Compound; Case; Theory; Remark; Result
initially bare W(110), after adsorbing 7.1 F per nm²; 0.85 nm² cell; r2SCAN+rVV10; -; "mean net atomic charge (Bader) before modification, surface W that gains 1 added F neighbours -0.07 e; average Bader charge on surface W atoms with 1 added F, after surface modification 0.27 e; mean W–W back-bond length before modification, for back bonds that stay intact, surface W bonded to 1 of the added F 2.717 angstrom; mean bond distance from surface W carrying 1 added F to its back-bonded W neighbours, intact bonds, after modification 2.724 angstrom"
Al2O3-covered GaN(0001); "O atom (bonded to 3 Al at 1.84 to 1.90 Å; 4.2 Å from the defect's centre; 5.3 Å into the amorphous Al2O3 from the interface at the N face (000-1) of GaN) at an O vacancy (charge +2; 4.8 Å into the amorphous Al2O3 from the interface at the Ga face (0001) of GaN) in a stack"; r2SCAN ΔSCF on HSE06 geometries; "atoms' shifts narrowly missed their lab check; one small model of the interface; the glass has partly ordered; includes a wider rearrangement of the stack"; ΔE_B(O 1s) referenced to the average line position inside the a-Al2O3 layer without the defect 0.22 eV
amorphous phase of In-Ga-Zn-O with 2:1:2 cation stoichiometry; "O atom (bonded to 1 Ga and 3 Zn; 2.97 Å from the defect) at an O vacancy (charge 0; the missing O was bonded to 2 In and 2 Zn; nearest metals Zn at 1.6 Å, Zn at 1.7 Å, In at 1.9 Å, In at 2.6 Å and Ga at 3.4 Å)"; LAK on r2SCAN geometries; "such values missed their lab check; a learned potential made the glass"; NQCC C_Q for ¹⁷O 2.28 MHz
extra Ga atom in amorphous fluorosilicate glass (SiOF) with 7% F; charge 0 e, most stable site in each amorphous cell, cell-averaged; DFT (r2SCAN); the glass is a bond-switching model; "Bader charge on the Ga atom 0.14 e; total spin magnetic moment 1 Bohr magnetons"